With TASK, we obtain for oxygen interstitial near the heterointerface of an amorphous Al2O3 film on amorphous SiO2 (3.4 Å into amorphous Al2O3 from interface 1, bonded to 1 O + 1 Si at charge +1 and to 2 Si at charge -2) (remark: one site in one model; the defect moves or rebonds away from this site; its depth differs with its charge; the same calculation in HSE06 missed its lab check) an effective correlation energy U (negative for negative-U behavior), charge state 0 of 1.64 eV.